DFT results

crystal & space group & system & expt. & method & result \\
\hline
Sr2AlRuO6 & Fm-3m, #225 & - & - & r2SCAN meta-GGA & calculated density 5.82 g cm⁻³; energy relative to competing phases -38 meV per atom; crystal binding energy relative to isolated atoms 5.67 eV per atom \\
Cu2MgSiTe4 & R-3m, #166 & - & - & r²SCAN+rVV10 & calculated density 6.40 g cm⁻³; energy relative to competing phases 185 meV per atom; crystal binding energy relative to isolated atoms 3.27 eV per atom; total density of states (TDOS) at E_F 0.60 per eV per atom \\
Na2Ti3N4 & P-3m1 & - & - & r2SCAN meta-GGA & calculated density 3.74 g cm⁻³; energy relative to competing phases 46 meV per atom; crystal binding energy relative to isolated atoms 5.31 eV per atom; total density of states (TDOS) at E_F 0.32 per eV per atom \\
Bi2GaSnTe6 & P-1 & - & - & r²SCAN+rVV10 & calculated density 6.64 g cm⁻³; energy relative to competing phases 45 meV per atom; crystal binding energy relative to isolated atoms 2.91 eV per atom; total density of states (TDOS) at E_F 0.06 per eV per atom \\
Ni2HfZrS6 & Fdd2 & - & - & r²SCAN+rVV10 & calculated density 5.07 g cm⁻³; energy relative to competing phases 84 meV per atom; crystal binding energy relative to isolated atoms 5.29 eV per atom \\
VAu2N & P3m1 & - & - & r2SCAN meta-GGA & calculated density 14.44 g cm⁻³; energy relative to competing phases 145 meV per atom; crystal binding energy relative to isolated atoms 4.61 eV per atom; total density of states (TDOS) at E_F 0.25 per eV per atom \\
Ga5P3Se2S & Pmm2, #25 & - & - & r2SCAN meta-GGA & calculated density 4.34 g cm⁻³; energy relative to competing phases 5 meV per atom; crystal binding energy relative to isolated atoms 3.56 eV per atom \\
KNaTi2Te4 & P-3m1, #164 & - & - & r2SCAN meta-GGA & calculated density 4.82 g cm⁻³; energy relative to competing phases 12 meV per atom; crystal binding energy relative to isolated atoms 3.56 eV per atom \\
Ga7Al4As11 & P3m1 & - & - & r2SCAN meta-GGA & calculated density 4.70 g cm⁻³; energy relative to competing phases 1 meV per atom; crystal binding energy relative to isolated atoms 3.51 eV per atom \\
Ta2MoN & P4/nmm, #129 & - & - & r2SCAN meta-GGA & calculated density 14.31 g cm⁻³; energy relative to competing phases 124 meV per atom; crystal binding energy relative to isolated atoms 7.25 eV per atom; total density of states (TDOS) at E_F 0.59 per eV per atom \\
CaAg2VO4 & P-1, #2 & no spin & - & r²SCAN+U & calculated density 5.43 g cm⁻³; total density of states (TDOS) at E_F 0.04 per eV per atom \\
Fe19Ga9O40 & C2, #5 & - & - & r²SCAN+U & calculated density 5.29 g cm⁻³ \\
La2ZnRhSe6 & R-3m & - & - & r²SCAN+rVV10 & calculated density 6.02 g cm⁻³; energy relative to competing phases 346 meV per atom; crystal binding energy relative to isolated atoms 4.37 eV per atom; total density of states (TDOS) at E_F 0.36 per eV per atom \\
Y5N4 & P-1 & - & - & r2SCAN meta-GGA & calculated density 5.56 g cm⁻³; energy relative to competing phases 17 meV per atom; crystal binding energy relative to isolated atoms 6.14 eV per atom; total density of states (TDOS) at E_F 0.24 per eV per atom \\
Mn3TiN3 & Cmc21, #36 & - & - & r2SCAN meta-GGA & calculated density 5.57 g cm⁻³; energy relative to competing phases 112 meV per atom; crystal binding energy relative to isolated atoms 4.97 eV per atom; total density of states (TDOS) at E_F 0.29 per eV per atom \\
Hf6FeTe2 & P-62m, #189 & - & - & r2SCAN meta-GGA & calculated density 12.51 g cm⁻³; energy relative to competing phases 28 meV per atom; crystal binding energy relative to isolated atoms 5.67 eV per atom; total density of states (TDOS) at E_F 0.50 per eV per atom \\
Ga2RuOS2 & P21/c, #14 & - & - & r²SCAN+rVV10 & calculated density 5.15 g cm⁻³; energy relative to competing phases 252 meV per atom; crystal binding energy relative to isolated atoms 4.47 eV per atom \\
Y3InN4 & P2/c, #13 & - & - & r2SCAN meta-GGA & calculated density 6.41 g cm⁻³; energy relative to competing phases 55 meV per atom; crystal binding energy relative to isolated atoms 5.68 eV per atom \\
MnAlZrO5 & P21/c, #14 & - & - & r²SCAN+U & calculated density 5.11 g cm⁻³; energy relative to competing phases 57 meV per atom \\
GeSbAsSe5 & R3m, #160 & - & - & r²SCAN+rVV10 & calculated density 5.74 g cm⁻³; energy relative to competing phases 97 meV per atom; crystal binding energy relative to isolated atoms 3.08 eV per atom; total density of states (TDOS) at E_F 0.49 per eV per atom \\
MnCoBe4 & P63mc, #186 & - & - & r2SCAN meta-GGA & calculated density 4.74 g cm⁻³; crystal binding energy relative to isolated atoms 4.16 eV per atom; total density of states (TDOS) at E_F 0.219 per eV per atom \\
Y2Si & Pnma, #62 & no spin & - & r2SCAN meta-GGA & calculated density 4.50 g cm⁻³; crystal binding energy relative to isolated atoms 4.90 eV per atom; total density of states (TDOS) at E_F 0.867 per eV per atom \\
Ni3GaP3 & Amm2, #38 & - & - & r²SCAN+rVV10 & calculated density 5.55 g cm⁻³; energy relative to competing phases 136 meV per atom; crystal binding energy relative to isolated atoms 4.44 eV per atom; total density of states (TDOS) at E_F 0.56 per eV per atom \\
ordered Cs0.75Rb0.25Au & P-3m1, #164 & - & - & r2SCAN meta-GGA & calculated density 5.71 g cm⁻³; energy relative to competing phases 83 meV per atom; crystal binding energy relative to isolated atoms 2.33 eV per atom \\
Sb2Se3 & C2/m, #12 & - & Sb2Se3 (Pnma): density = 5.81 g/cm³ (300 K), cohesive energy = 2.82 eV per atom (heats of formation) & r²SCAN+rVV10 & calculated density 5.75 g cm⁻³; energy relative to competing phases 16 meV per atom; crystal binding energy relative to isolated atoms 3.01 eV per atom \\
LaNiMn2N3 & Immm & - & - & r2SCAN meta-GGA & calculated density 6.98 g cm⁻³; energy relative to competing phases 52 meV per atom; crystal binding energy relative to isolated atoms 4.97 eV per atom; total density of states (TDOS) at E_F 0.22 per eV per atom \\
Cr2SnGe & P-3m1 & - & - & r2SCAN meta-GGA & calculated density 5.89 g cm⁻³; energy relative to competing phases 51 meV per atom; crystal binding energy relative to isolated atoms 3.48 eV per atom; total density of states (TDOS) at E_F 0.11 per eV per atom \\
Mo3Al4B2 & C2/m & - & - & r2SCAN meta-GGA & calculated density 6.04 g cm⁻³; energy relative to competing phases 66 meV per atom; crystal binding energy relative to isolated atoms 5.23 eV per atom; total density of states (TDOS) at E_F 0.31 per eV per atom \\
FePtGe2 & Pmc21, #26 & - & - & r2SCAN meta-GGA & calculated density 10.89 g cm⁻³; energy relative to competing phases 78 meV per atom; crystal binding energy relative to isolated atoms 4.73 eV per atom; total density of states (TDOS) at E_F 0.31 per eV per atom \\
Bi2ZnZrO6 & R3 & - & - & r²SCAN+rVV10 & calculated density 8.22 g cm⁻³; energy relative to competing phases 69 meV per atom; crystal binding energy relative to isolated atoms 5.06 eV per atom \\
Ga6B & P1, #1 & - & - & r2SCAN meta-GGA & calculated density 5.77 g cm⁻³; energy relative to competing phases 85 meV per atom; crystal binding energy relative to isolated atoms 3.23 eV per atom; total density of states (TDOS) at E_F 0.16 per eV per atom \\
MnFe2Al2 & I4mm, #107 & - & - & r2SCAN meta-GGA & calculated density 5.62 g cm⁻³; energy relative to competing phases 93 meV per atom; crystal binding energy relative to isolated atoms 4.12 eV per atom; total density of states (TDOS) at E_F 0.70 per eV per atom \\